- ScNbPt2Sn2 (Pmn2_1, #31), holes: r2SCAN + spin-orbit coupling (remark: The undoped crystal's own electrons and holes change the coefficient by 10 μV/K or more up to 10¹⁸ per cm³ at 600 K and up to 10¹⁹ at 900 K, and the second set's often at heavier doping and lower temperature too. Those values, of which some even have their sign reversed, hang on the gap, and on giving electrons and holes the same relaxation time. HSE06 gives these bands a gap of 0.88 eV) Seebeck coefficient at 900 K (doping 1e+18 per cm³) -11 μV/K, Seebeck coefficient at 900 K (doping 1e+19 per cm³) 213 μV/K, Seebeck coefficient at 900 K (doping 1e+20 per cm³) 266 μV/K, Seebeck coefficient at 900 K (doping 1e+21 per cm³) 107 μV/K
- ordered In0.5Al0.5P (P-4m2, #115), T = 300 K: r²SCAN cubic forces at classical thermal displacements percent of harmonic 16, four phonon percent of heat carrying phonons scattering 8, tunnelling percent of conductivity 0.00
- BaAu2GeSe3S (P1, #1): r2SCAN+rVV10 mean on site force constant (Ba) 45 N/m, mean on site force constant (Au) 108 N/m, mean on site force constant (Ge) 217 N/m, mean on site force constant (Se) 127 N/m, mean on site force constant (S) 132 N/m
- cubic dicalcium stannide, holes: HSE06 + spin-orbit coupling highest power factor over relaxation time (300 K) 21 ×10¹⁰ W/(m K² s), highest power factor over relaxation time (600 K) 46 ×10¹⁰ W/(m K² s), highest power factor over relaxation time (900 K) 58 ×10¹⁰ W/(m K² s)
- rhombohedral LaOF (R-3m), O 1s core level: HSE06 binding energy from the valence band top 525.89 eV
- chromic sulfide (Cr2S3) (P2_1/m, #11), T = 300 K: r²SCAN cubic forces at classical thermal displacements percent of harmonic 16, four phonon percent of heat carrying phonons scattering 3, tunnelling percent of conductivity 1
- Mg2Ge2As3P (C2, #5), T = 600 K: r²SCAN lattice thermal conductivity (a) 6.9 W/(m K), lattice thermal conductivity (b) 6.3 W/(m K), lattice thermal conductivity (c) 6.2 W/(m K)
- LaLuO3 (R-3c): r²SCAN (remark: has imaginary modes; without LO-TO splitting) top optical phonon 663 cm⁻¹